formula, method, remark, "ΔG of adsorption at 200 °C and a pressure of 10 Pa, harmonic adsorbate model [eV]", "ΔG of adsorption at 300 °C and a pressure of 10 Pa, harmonic adsorbate model [eV]", "ΔG of adsorption at 400 °C and a pressure of 10 Pa, harmonic adsorbate model [eV]"
CH3C(CH2)CH3 adspecies on the Si termination of Mo3Si(110), rev-vdW-DF2, this method missed its lab check on binding energies, 0.61, 0.85, 1.08